NaLiSnTeO₆ [R3] by GGA-PBEsol → energy at which optical absorption first reaches 10 per micrometre 3.729 eV, reflectivity at 589 nm 11.21 %, refractive index at a wavelength of 589 nm 2.006, extinction coefficient k at 589 nm 0.000, refractive index at a wavelength of 193 nm 2.187, extinction coefficient k at 193 nm 0.522